Calculated properties

1. bare TiSi2 (001) substrate (C54 phase), surface Ti atom (bonded to 8 Si, and to Cl of the adsorbate; level with the adsorbate-free surface's top heavy atom; one of 3 alike) beside reacted SiCl4 (split into Cl3Si (on Si and Ti) and Cl (on Ti)), coverage 0.64 × 10¹⁴ cm⁻²: r2SCAN+rVV10 (remark: the thin slab distorts; the surface is metastable, as it has a lower form; other products may be lower) shortest bond length Ti-Si 2.57 Å, longest bond length Ti-Si 2.92 Å, bond length Ti-Cl (to the adsorbate) 2.71 Å